At the DFT-LDA level, Sc2Ge2Se2S3 in P3m1, #156 shows a hole mass (harmonic mean over directions) of 0.611 m_e, a shear modulus (Hill average) of 28.00 GPa, a Young's modulus (Hill average) of 70.73 GPa and a highest zone-centre vibration of the computed cell of 340.2 cm⁻¹.

According to SevenNet-0+D3(BJ) (machine-learned potential), neutral antisite Se on the Sn sublattice in SnTiSe4 in P3m1, #156 (24-atom cell, from the pure elements) has a defect formation energy of 1.62 eV.

At the r2SCAN meta-GGA level, ordered In0.5Ga0.5Sb0.5As0.5 in P3m1, #156 shows a density of states within about 0.4 eV of the Fermi level of 0.091 states/eV per atom.

At the r2SCAN meta-GGA level, zirconia in P4_2/nmc, #137 shows a computed smallest direct gap of 4.718 eV. In the lab, ZrO2 (tetragonal, P42/nmc) shows a smallest direct gap of 5.87 eV (film, nanostructure, 5 nm layers in Al2O3 nanolaminate, Al2O3 absorption subtracted, optical transmission and reflection).

According to r2SCAN meta-GGA, the (110) surface of C49 TiSi2 in Cmcm (10.3 Å film) has a work function of 3.36 eV. When TiSi2 (Fddd) is measured, the work function is 3.95 eV.

At the MACE-MPA-0+D3(BJ) (machine-learned potential) level, an atomically thin sheet of PtHfSSe3 in Pm, #6 (2 layers) shows a cleavage energy of 0.61 J/m².

According to DFT (PBE), a neutral Fe vacancy in hexagonal FeTe in P63/mmc (32-atom cell) has a mean outward shift of the defect site's first shell of neighbours of 0.019 Å and a largest shift of a host atom of 0.055 Å.

According to DFT (PBE), the (10-10) surface of Al6As5P in P31m (18.1 Å film) has an ionization potential of 5.34 eV.

At the DFT (PBE) level, a neutral vacancy on the Ti sublattice (next to 3 C and 3 N) in Ti4CN3 in R-3m, #166 (32-atom cell, from the pure elements) shows a defect formation energy of 5.36 eV.

According to r2SCAN+D3(BJ), neutral antisite Sn on the Se sublattice (next to 3 Pt) in PtSnS2Se2 in P3m1, #156 (24-atom cell) has a computed gap between filled and empty levels of 0.000 eV.

At the DFT (PBEsol) level, the (100) surface plane of Rh5Ru in C2/m, #12 (17.0 Å film) shows a mean distance to the nearest neighbour of 2.628 Å, a distance between the film's outermost nuclei of 14.94 Å and a shortest distance between two atoms of 2.595 Å.

At the rev-vdW-DF2 level, a sheet of GeBiSbTe4 in P21/m (2 layers) shows a mean distance to the nearest neighbour of 2.988 Å, a height between the outermost atoms of 24.77 Å and a mean spacing of the layers of 13.79 Å.